DFT results

CoPt6Rh2Sc3 (No. 12)
functional: HSE06
remark: doubtful
enthalpy of mixing ΔH_mix from the P4/mmm end members ScRhPt2 and ScCoPt2: -27.43 meV atom⁻¹